DFT results

| formula | symmetry | case | method | calculated band-gap energy [eV] |
|---|---|---|---|---|
| GaAl2BN4 | I-4 | under 4 GPa pressure | M05 | 5.19 |
| HfPdZnSi2 | I-4m2 | - | optB88-vdW | 0.00 |